Computed values

carbon in place of silicon close to where SiO$_2$ meets the polar surfaces of the 4H polytype of SiC, 2.3 Å into the amorphous SiO2 from interface 2, the C face, (000-1), of 4H-SiC against SiO2, at a site bonded to 4 O, Fermi level at the VBM of 4H-SiC, against graphite and Si
functional: HISS
remark: one site in one model; includes a wider rearrangement of the stack; involves a charge that breaks a bond of the interface's own; not converged with the cell's size; not checked against measurements
formation energy, charge state -1: 10.96 eV
formation energy, charge state -2: 13.90 eV

CH3C(O)2CHC(CH3)O adsorbed on Pt(111)
functional: rev-vdW-DF2
remark: this method missed its lab check
formation energy w.r.t. CH$_4$(g) + H$_2$O(g) + H$_2$(g): 6.15 eV

HCO adsorbed on Ir(211) with a precoverage of 9.1 CO nm⁻², surface cell area 1.09 nm²
functional: optB88-vdW//rev-vdW-DF2
remark: the same calculation in rev-vdW-DF2 missed its lab check on clean surfaces
formation energy w.r.t. CH$_4$(g) + H$_2$O(g) + H$_2$(g): 1.46 eV
adsorption energy difference from the bare surface (positive if weaker): 0.85 eV

COOH adsorbed on Ru(10-15) precovered with 1.8 acac per nm², 1.69 nm² cell, acac: acetylacetonate
functional: rev-vdW-DF2
remark: this method missed its lab check on clean surfaces
formation energy w.r.t. H$_2$O(g) + CH$_4$(g) + H$_2$(g): 0.34 eV

adsorbed BOC(CF$_3$)(CHC(CF$_3$)(O)) on Rh(100)
functional: optB88-vdW//rev-vdW-DF2
remark: the same calculation in rev-vdW-DF2 missed its lab check
formation energy relative to BH$_3$(g), H$_2$O(g), CH$_4$(g), HF(g) and H$_2$(g): 5.29 eV

SiH$_2$CH$_3$* on Co/Si-terminated CoSi(100) with Si* preadsorbed at 13.7 nm⁻², surface cell area 1.17 nm²
functional: rev-vdW-DF2
remark: this method missed its lab check on clean surfaces
formation energy w.r.t. CH$_4$(g) + SiH$_4$(g) + H$_2$(g): -0.60 eV
adsorption energy difference from the bare surface (positive if weaker): 0.42 eV

SiCl$_2$I on Si/Ti-terminated Ti$_5$Si$_3$(0001)
functional: r2SCAN+rVV10//rev-vdW-DF2
remark: the same calculation in rev-vdW-DF2 missed its lab check; run without spin, with rev-vdW-DF2's change with spin added; the program warned about an electronic state
E$_f$ (vs. HCl(g), SiH$_4$(g), HI(g), H$_2$(g)): -5.41 eV

Ru(C$_2$H$_5$)Cl(CO)$_3$ on Al/Ru-terminated RuAl(110)
functional: rev-vdW-DF2
remark: this method missed its lab check; a ligand is bound by another atom than usual
formation energy relative to Ru(s), CH$_4$(g), H$_2$O(g), HCl(g) and H$_2$(g): 2.81 eV

oxygen interstitial close to the amorphous HfO$_2$/amorphous SiO$_2$ interface, distance to interface 1 = 4.0 Å, in a-SiO$_2$, CN(O) = 2 at q = +2, CN(Hf) = 3 at q = -2, E$_F$ - E$_{VBM}$(a-HfO$_2$) = 0, μ referenced to O$_2$ molecules
functional: r²SCAN
remark: one site in one model; the defect moves or rebonds away from this site; its depth differs with its charge; not checked against measurements
formation energy, charge state -1: 2.27 eV

O interstitial near the Si(111) interface with SiO$_2$, 0.7 Å deep on the Si side of interface 1, 2 Si bonds for q = 0, 2 Si bonds for q = -2, E$_F$ = E$_{VBM}$(Si), μ from O$_2$ molecules
functional: HISS
remark: one site in one model; not checked against measurements
formation energy, charge state 0: -3.75 eV

Ni(dmap) adsorbed on Al/Ni-terminated NiAl(110) precovered with 5.3 Al(CH3) per nm², 0.94 nm² cell, dmap: 1-dimethylamino-2-propoxide
functional: RPBE//rev-vdW-DF2
remark: the same calculation in rev-vdW-DF2 missed its lab check on clean surfaces
formation energy relative to Ni(s), CH$_4$(g), H$_2$O(g), NH$_3$(g) and H$_2$(g): 7.56 eV
adsorption energy difference from the bare surface (positive if weaker): 1.90 eV

AlHCp adsorbed on Al/Cu-terminated η2-CuAl(001) (axes b < c < a)
functional: r2SCAN+rVV10//rev-vdW-DF2
remark: the same calculation in rev-vdW-DF2 missed its lab check
energy of formation from Al(s), CH$_4$(g) and H$_2$(g): 5.64 eV

Zr on Si's site near the interface of Hf0.5Zr0.5O2/SiO2 on Si(001), 0.6 Å into the amorphous Hf0.5Zr0.5O2 from interface 3, the second interface of SiO2 with Hf0.5Zr0.5O2, at a site bonded to 4 O, Fermi level at the VBM of Si, against hcp Zr and Si
functional: HSE
remark: one site in one model; a hybrid's energy for a metal is a doubtful reference; not checked against measurements
formation energy, charge state 0: -0.52 eV

one N atom replacing one O atom in amorphous In-Ga oxide (In:Ga atomic ratio 1:5), at an O site with original Ga–O bond lengths of 1.84, 1.85 and 2.14 Å, E$_F$ at the CBM, referenced to ½N$_2$ and ½O$_2$
functional: DD-PBE0
remark: a learned potential made the glass; not checked against measurements, and a related check on crystals missed; a single hole may be bound too weakly; one site in one model
formation energy of the defect in the 0 charge state: 4.39 eV

interstitial O near the interface of amorphous ZrO2 on amorphous Al2O3, 3.2 Å into the amorphous ZrO2 from interface 2, bonded to 2 O at charge +2, bonded to 3 Zr at charge -2, Fermi level at the VBM of amorphous ZrO2, against O2 molecules
functional: r²SCAN
remark: one site in one model; the defect moves or rebonds away from this site; its depth differs with its charge; not checked against measurements
formation energy, charge state -1: 1.77 eV

V_P near the interface of HfO$_2$ with the In-terminated (001) face of InP, 2.0 Å into the InP from interface 2, the lower cation-terminated (001) face of InP against HfO2, at a site bonded to 4 In, Fermi level at the VBM of InP, against black P
functional: HSE
remark: one site in one model; not checked against measurements
formation energy, charge state +3: 0.67 eV
formation energy, charge state +2: 1.30 eV
formation energy, charge state +1: 1.56 eV
formation energy, charge state -2: 5.71 eV